Calculations on rhombohedral (R3m) InGaZnO4 in which 6.25% of the Ga is replaced by W ([W] = 7.7×10²⁰ cm⁻³) (Ga/Zn layer-ordered crystal, charge-neutral dopants repeated periodically, cell at the pristine-host r2SCAN lattice, dopant site 3m, spin-orbit omitted) with LAK on r²SCAN geometries (remark: not checked against measurements; another form is close in energy, and other methods may prefer it) yield a band-center energy of the second-lowest W d level in the majority-spin conduction band, referenced to the VBM of 3.79 eV, an E − E_V at the bottom of the second-lowest majority-spin W d conduction-band level of 3.76 eV, a top of the second-lowest majority-spin W d level in the conduction band above the valence band edge of 3.86 eV, a tungsten (W) d level filling, second-lowest majority-spin level in the conduction band of 0.0 % and a W character of the second-lowest majority-spin W d resonance in the conduction band of 61 %.